ScAs/CdSe (101̄0) stack by r²SCAN with HSE06 band edges (remark: this method failed a lab check: a barrier's change between two contacts on one III–V crystal; this method failed a lab check: a barrier's change between two nitrides or other such compounds on Si or Ge) => n-type barrier height 0.0141 eV, p-type barrier height 1.40 eV
orthorhombic ScGe₂ (010)/orthorhombic CuSbS₂ (001) interface by r²SCAN+rVV10 with HSE06 band edges (remark: this method failed a lab check: a barrier's change between two metals on one substrate) => n-type barrier height 0.314 eV, p-type barrier height 1.33 eV
CsCl-type TmTl (110)/orthorhombic GeS (001) interface by r²SCAN+rVV10 with HSE06 band edges (remark: this method failed a lab check: a barrier's change between two metals on one substrate; 4f levels left out) => n-type barrier height 0.789 eV, p-type barrier height 0.899 eV
Fm-3m Fe3Si(110) on P-4m2 InGaAs2(112) [zincblende (110)] by r²SCAN+rVV10 with HSE06 band edges (remark: this method failed a lab check: a barrier's change between two metals on one substrate) => n-type barrier height -0.385 eV, p-type barrier height 0.944 eV
hexagonal Nb₃Te₄ (101̄0)/rhombohedral LaAlO₃ (101̄4) interface by r²SCAN+rVV10 with HSE06 band edges (remark: this method failed a lab check: a barrier's change between two metals on one substrate) => n-type barrier height 1.09 eV, p-type barrier height 4.16 eV
a-AlHoO₃ on top of GaN by r²SCAN with hybrid band edges (remark: a learned potential made the glass; this method failed a lab check: barrier for electrons; 4f levels left out) => conduction band offset (AlHoO₃ minus GaN) 1.85 eV
tetragonal TaO₂ (100)/trigonal AgScSe₂ (101̄0) interface by r²SCAN+rVV10 with HSE06 band edges (remark: this method failed a lab check: a barrier's change between two metals on one substrate) => n-type barrier height 0.182 eV, p-type barrier height 1.17 eV
P63/mmc Hf(0001) on P-4m2 CdZnTe2(100) [zincblende (110)] by r²SCAN+rVV10 with HSE06 band edges (remark: this method failed a lab check: a barrier's change between two metals on one substrate) => n-type barrier height 0.311 eV, p-type barrier height 1.22 eV
a-Ho₀.₇Si₀.₃O₁.₄₁N₀.₁₆ on top of GaN by r²SCAN with hybrid band edges (remark: a learned potential made the glass; this method failed a lab check: barrier for electrons; 4f levels left out) => conduction band offset (Ho₀.₇Si₀.₃O₁.₄₁N₀.₁₆ minus GaN) 1.84 eV
hexagonal Hf (0001)/antifluorite Be₂C (111) interface, lattice match 2 by r²SCAN+rVV10 with HSE06 band edges (remark: this method failed a lab check: a barrier's change between two metals on one substrate) => n-type barrier height 0.758 eV, p-type barrier height 1.15 eV
cubic Laves phase PrPt₂ (111)/foordite SnNb₂O₆ (100) interface by r²SCAN+rVV10 with HSE06 band edges (remark: this method failed a lab check: a barrier's change between two metals on one substrate; 4f levels left out) => n-type barrier height 0.281 eV, p-type barrier height 2.20 eV
Fm-3m Au(100) on Fdd2 Sr3P4(010) by r²SCAN+rVV10 with HSE06 band edges (remark: this method failed a lab check: a barrier's change between two metals on one substrate) => n-type barrier height 0.836 eV, p-type barrier height 0.664 eV
NiAl/CdSe (101̄0) stack by r²SCAN with HSE06 band edges (remark: this method failed a lab check: a barrier's change between two contacts on one III–V crystal; this method failed a lab check: a barrier's change between two nitrides or other such compounds on Si or Ge) => n-type barrier height -0.121 eV, p-type barrier height 1.54 eV
P63/mmc CrSb(0001) on R-3m Ca2PI(0001) by r²SCAN+rVV10 with HSE06 band edges (remark: this method failed a lab check: a barrier's change between two metals on one substrate) => n-type barrier height 0.504 eV, p-type barrier height 1.82 eV
Pm-3m NbRh3(110) on P-3m1 BaMg2As2(0001) by r²SCAN+rVV10 with HSE06 band edges (remark: this method failed a lab check: a barrier's change between two metals on one substrate) => n-type barrier height 0.594 eV, p-type barrier height 0.979 eV
Ni/SiGe (100) stack by r²SCAN with HSE06 band edges => n-type barrier height 0.760 eV, p-type barrier height 0.274 eV
HfSi₂/Ge (110) stack by r²SCAN with HSE06 band edges => n-type barrier height 0.463 eV, p-type barrier height 0.189 eV
I-4 Ni3P(100) on Fm-3m CsH(100), fit 2 by r²SCAN+rVV10 with HSE06 band edges (remark: this method failed a lab check: a barrier's change between two metals on one substrate) => n-type barrier height 0.410 eV, p-type barrier height 2.81 eV
tetragonal NbP (001)/cubic GaAs (110) interface by r²SCAN+rVV10 with HSE06 band edges (remark: this method failed a lab check: a barrier's change between two metals on one substrate) => n-type barrier height 0.916 eV, p-type barrier height 0.389 eV
tetragonal YSi₂ (103)/trigonal HfS₂ (0001) interface by r²SCAN+rVV10 with HSE06 band edges (remark: this method failed a lab check: a barrier's change between two metals on one substrate) => n-type barrier height 0.245 eV, p-type barrier height 1.60 eV
C15 HfMo₂ (100)/orthorhombic Bi₂SiO₅ (100) interface by r²SCAN+rVV10 with HSE06 band edges (remark: this method failed a lab check: a barrier's change between two metals on one substrate) => n-type barrier height 0.656 eV, p-type barrier height 3.08 eV
cubic ScAl₃ (100)/cubic antiperovskite Ca₃PN (100) interface, lattice match 2 by r²SCAN+rVV10 with HSE06 band edges (remark: this method failed a lab check: a barrier's change between two metals on one substrate) => n-type barrier height 1.03 eV, p-type barrier height 0.588 eV
L12 VRh₃ (110)/tetragonal CuAlS₂ (110) interface by r²SCAN+rVV10 with HSE06 band edges (remark: this method failed a lab check: a barrier's change between two metals on one substrate) => n-type barrier height 1.71 eV, p-type barrier height 1.42 eV
hcp Lu (0001)/hexagonal MoS₂ (0001) interface by r²SCAN+rVV10 with HSE06 band edges (remark: this method failed a lab check: a barrier's change between two metals on one substrate) => n-type barrier height 0.565 eV, p-type barrier height 0.881 eV
fcc Cu (111)/trigonal BaMg₂P₂ (0001) interface by r²SCAN+rVV10 with HSE06 band edges (remark: this method failed a lab check: a barrier's change between two metals on one substrate) => n-type barrier height 0.353 eV, p-type barrier height 1.40 eV
CuAu(101) on Al2SiO5(101) (andalusite structure) by r²SCAN+rVV10 with HSE06 band edges => n-type barrier height 3.18 eV
Os/GaAs (100) stack by r²SCAN with HSE06 band edges (remark: this method failed a lab check: a barrier's change between two contacts on one III–V crystal; this method failed a lab check: a barrier's change between two nitrides or other such compounds on Si or Ge) => n-type barrier height 0.484 eV, p-type barrier height 0.741 eV
CrB-type TaB (001)/rock-salt MgO (100) interface by r²SCAN+rVV10 with HSE06 band edges (remark: this method failed a lab check: a barrier's change between two metals on one substrate) => n-type barrier height 2.42 eV, p-type barrier height 4.28 eV
bcc Nb (111)/trigonal SrZn₂P₂ (0001) interface by r²SCAN+rVV10 with HSE06 band edges (remark: this method failed a lab check: a barrier's change between two metals on one substrate) => n-type barrier height 0.490 eV, p-type barrier height 0.956 eV
hexagonal HfB₂ (101̄1)/cubic MgRh₂O₄ (110) interface by r²SCAN+rVV10 with HSE06 band edges (remark: this method failed a lab check: a barrier's change between two metals on one substrate) => n-type barrier height 1.34 eV, p-type barrier height 1.78 eV
TiSi on InGaP2(110) by r²SCAN with HSE06 band edges (remark: this method failed a lab check: a barrier's change between two contacts on one III–V crystal; this method failed a lab check: a barrier's change between two nitrides or other such compounds on Si or Ge) => n-type barrier height 0.889 eV, p-type barrier height 0.844 eV
orthorhombic PtGe₂ (101)/zircon-type HfSiO₄ (100) interface by r²SCAN+rVV10 with HSE06 band edges (remark: this method failed a lab check: a barrier's change between two metals on one substrate) => n-type barrier height 2.65 eV, p-type barrier height 4.64 eV